Si6GeC3Sn2 (Cm); r²SCAN; D_calc: 4.093 g/cc; average nearest-neighbor distance ⟨dNN⟩: 2.073 Å; cell parameter a: 18.34 Å; b: 3.606 Å; cell parameter along the c axis: 6.601 Å; conventional-cell β: 107.0 °
β-gallium oxide (1 0 0), 17.9 Å thick film; WC (remark: doubtful: it includes the strain energy of another functional's geometry); E_surf: 0.69 J/m²